Simulation summary

| Compound | Space group | System | Method | Calculated widest gap in the density of states around EF [eV] | Calculated energy of the lowest unoccupied state relative to the highest occupied state [eV] | net magnetic moment of the simulation cell (spin only) [Bohr magnetons] | Largest local spin magnetic moment μ_spin [Bohr magnetons] |
|---|---|---|---|---|---|---|---|
| Sc₂ZnO₄ | R3m | neutral Zn on the Sc site (4-fold site), calculated in a cell of 28 atoms | RS-DDH | 4.298 | 0.000 | 1 | 0.155 |